Calculated properties

We ran r2SCAN on intermetallic HfTaFe [I4mm] and found that its mean combined spin moment of each Fe atom and the polarization it induces is 0.86 Bohr magnetons.

When Li3Mn(PO4)2 [C2/c] is calculated with HSE06, the computed direct band gap is 3.62 eV.

We ran r2SCAN on the 119Sn Mössbauer effect in K2NpSnCl8 (potassium neptunium tin chloride) [P2/m] and found that its Sn isomer shift δ (vs. CaSnO3 or SnO2) is 4.27 mm/s, its tin quadrupole splitting Δ is 1.57 mm/s, its Vzz at the Sn nucleus is -18.8 ×10²¹ V/m² and its tin electric field gradient (EFG) asymmetry parameter is 0.21.

We ran r2SCAN with spin–orbit coupling on Ba2CaO2F2 [I4/mmm] and found that its spin splitting ΔEVB is 0.00 meV, its valence-band spin-splitting coefficient α is 0.00 eV Å, its magnitude of the conduction-band spin splitting is 0.00 meV and its linear spin-splitting coefficient of the conduction band is 0.00 eV Å.

When Tl3AgMo2O8 (thallium silver molybdenum oxide) [P-3m1] is calculated with r2SCAN, the hull distance is 0.0 meV atom⁻¹, the E_coh per atom is 4.67 eV per atom, the volumetric mass density is 6.97 g/cm3 and the SOC-corrected formation energy is -1.546 eV per atom.

We ran r2SCAN on intermetallic CaMgAu4 [P6/mmm] and found that its interband ε2 at 0.5 eV is 3.0, its interband ε2 at 0.75 eV is 2.3, its interband ε2 at 1 eV is 12, its interband ε2 at 1.25 eV is 15, its interband ε2 at 1.5 eV is 18 and its interband ε2 at 2 eV is 8.3.

We ran r2SCAN+rVV10 on Sn3SeS2 [Immm] and found that its mean atoms-in-molecules (AIM) charge on Sn is 1.00 e, its mean atoms-in-molecules (AIM) charge on Se is -0.92 e and its mean atoms-in-molecules (AIM) charge on S is -1.05 e.

When Fe4OF7 [Cm] is calculated with r2SCAN+U, the nearest-neighbour bond length d(Fe–O) is 1.80 angstrom and the nearest-neighbour bond length d(Fe–F) is 1.98 angstrom.

When AgAlSiSe4 [I-4] is calculated with r2SCAN+rVV10, the linear pressure coefficient of Eg is 67.6 meV/GPa, the computed dE_g/d ln V is -2.65 eV and the bulk modulus B is 39.2 GPa.

We ran r2SCAN with spin–orbit coupling on Sr2Al3O6F [P-1] and found that its spin splitting ΔEVB is 0.00 meV, its valence-band spin-splitting coefficient α is 0.00 eV Å, its magnitude of the conduction-band spin splitting is 0.00 meV and its linear spin-splitting coefficient of the conduction band is 0.00 eV Å.

We ran r2SCAN shifted to the HSE06 gap on MgSe2O5 [Pbcn] and found that its static index of refraction (electronic only) is 1.90, its clamped-ion dielectric permittivity ε(∞) is 3.61, its refractive index n (λ = 589 nm) is 1.94, its long-wavelength Δn is 0.078, its optical birefringence at 589 nm is 0.078 and its Vd is 30.

When intermetallic CaPtAu2 [P4/mmm] is calculated with r2SCAN, the ΔEf is -0.6 eV per atom.

We ran r2SCAN on Ti3MnCo4 [R-3m] and found that its real part of the dielectric function at 633 nm is 20 and its absorptive part ε2 of the complex permittivity for 633 nm light is 22.

When Cs2TeSe8 [P-1] is calculated with r2SCAN+rVV10, the first-neighbor distance r(Se–Se) is 2.34 angstrom, the nearest-neighbour bond length d(Te–Se) is 2.82 angstrom and the nearest-neighbour bond length d(Cs–Se) is 3.53 angstrom.

When MgHf3Zr4N8 (magnesium hafnium zirconium nitride) [R-3m] is calculated with HSE06, the computed E_gap is 0.0 eV.

We ran r2SCAN+rVV10 on TlSrAcBr6 (thallium strontium actinium bromide) [P-31c] and found that its average QTAIM atomic volume of Tl is 33.9 Å³, its average QTAIM atomic volume of Sr is 19.6 Å³, its average QTAIM atomic volume of Ac is 25.7 Å³ and its average QTAIM atomic volume of Br is 45.1 Å³.